Simulation summary

the reaction Mo((CH3)3CN)2(N(CH3)2)2* + O* → Mo(CH3C(CH2)(CH3)N)((CH3)3CN)(N(CH3)2)2* + OH* on Mo(321) was studied in r2SCAN+rVV10//rev-vdW-DF2 (remark: this method puts whole depositions too far uphill), where its surface reaction energy ΔE, each adsorbate in its own cell equals -0.53 eV.

AlMe3 adsorbed on bare TiN(100) (not dissociated, surface concentration 0.86E14 cm-2) was studied in vdW-DF2 (remark: the same calculation in r2SCAN+rVV10 missed its lab check), where its adsorption energy relative to ½ Al2Me6 equals -1.09 eV.

face-centered cubic gold (single-crystalline, (001) top surface, in-plane current with I ⟂ [110], specularity parameter p = 0 at all surfaces) was studied in r2SCAN + a Boltzmann size-effect model, where its resistivity at 295 K for a film thickness of 5 nm equals 8.67 uOhm cm, its resistivity at 295 K for a film thickness of 10 nm equals 6.25 uOhm cm and its resistivity at 295 K for a film thickness of 20 nm equals 4.72 uOhm cm.

Within RPBE//rev-vdW-DF2, the bond scission of adsorbed CH2F2 that gives CHF2* and H* on rhodium (111) is found to have a transition-state energy relative to the gas-phase reactant of 1.04 eV.